First-principles data

At the r2SCAN level, an H atom (of a hydroxyl; nearest O at 0.989 and 1.81 Å; its O has In at 2.22 Å (which has 6 O), In at 2.23 Å (6 O), In at 2.27 Å (6 O)) at interstitial H (charge -1; as a hydroxyl; nearest metals In at 2.6 Å, In at 2.7 Å, In at 2.7 Å, In at 2.8 Å and In at 2.9 Å) in amorphous mixed oxide of indium, gallium and zinc in the atomic proportions 2:3:1 (remark: such values missed their lab check, which had only other elements; a learned potential made the glass; it may ionize in a larger cell; metals trap two of the electrons, and in HSE06 such forms are almost never as stable as charge +1; includes a lasting rearrangement of the glass) shows a quadrupole coupling C_Q of ²H of 0.220 MHz and a field-gradient asymmetry η of 0.04.